## Ir (iridium) (No. 225), uniaxial strain ⊥ (100), zero transverse strain
r2SCAN results
remark: past the first instability in r2SCAN
frequency of the softest non-translational phonon mode in a small supercell under 12% tensile strain (negative values denote imaginary modes): -0.64 THz
frequency of the softest non-translational phonon mode in a small supercell under 18% tensile strain (negative values denote imaginary modes): -3.03 THz

## TiN (titanium mononitride) (No. 225), under uniaxial tension along [110], all other stress components relaxed
r2SCAN results
remark: past the first instability in r2SCAN
frequency of the softest non-translational phonon mode in a small supercell under 15% tensile strain (negative values denote imaginary modes): -1.69 THz
frequency of the softest non-translational phonon mode in a small supercell under 25% tensile strain (negative values denote imaginary modes): -4.28 THz